- ordered Ba0.5Sr0.5O (space group P4/mmm, No. 123): rigid-ion Morse (force field) (remark: doubtful: the cell and its end members may not have kept one structure) energy of mixing ΔE_mix (reference states: BaO and SrO, both in space group Fm-3m) 38.45 meV atom⁻¹